AgLiSn2Br6 [R3], keeping the NaLiSn2Br6 lattice / r2SCAN+D3(BJ)-ATM / lowest ω_opt(Γ) (< 0 if imaginary): 35.04 cm⁻¹ / average high-frequency dielectric constant: 4.407 / directionally averaged long-wavelength refractive index: 2.099 / extraordinary minus ordinary refractive index: -0.031
TiSi2-type TiGe2, (001)-plane biaxial strain: -1% / HSE06 hybrid DFT (remark: without LO-TO splitting) / highest phonon wavenumber at q = 0 (without LO–TO splitting): 324 cm⁻¹
Au2AgGa [R-3m] / DFT (PBEsol) / V/N: 16.7 A^3/atom
LaBr2 [R3m], (0001)-plane biaxial strain: +2.4% / HSE06+D3(BJ) / mean carrier speed at the Fermi energy: 1.474 10⁵ m/s / energy relative to the unstrained structure: 6.991 meV per atom / average of the two in-plane principal stresses (tension taken as positive): 1.416 GPa
BAl3P3As [Pm] / DFT (PBEsol) / bulk modulus B0: 92 GPa
double perovskite Ba2MgTeO6 / DFT-LDA (remark: doubtful) / harmonic mean of the directional hole effective masses: 1.140 m_0
Na2AgAuTe2 [P-6m2] / LAK / ΔHf: -0.61 eV per atom
PbSn4SeTe4 [I4mm], (100)-plane biaxial strain: +2% / N12 / V/N: 32.6 A^3/atom
Li2TlPO4 [I-42m] / GAM / V/N: 13.3 A^3/atom
CuCo2Ni2 [C2/m] / r2SCAN meta-GGA / a: 4.282 Å / length of lattice vector b: 2.471 Å / cell parameter along the c axis: 10.25 Å / crystal density: 9.236 g/cm3 / nearest-neighbor distance averaged over all atoms: 2.461 Å / mean Cu–neighbor distance (12 nearest neighbors): 2.493 Å
AgCuZnPbSe4 [I-4] / DFT (PBEsol) / near-Fermi-level density of states (DOS, window half-width ≈ 0.2 eV): 0.309 states/eV per atom
CdSn3O4 [Amm2], +2% (001) biaxial strain, out-of-plane dimension fixed / r2SCAN+D3(BJ) (remark: without LO-TO splitting) / highest phonon wavenumber at q = 0 (without LO–TO splitting): 493 cm⁻¹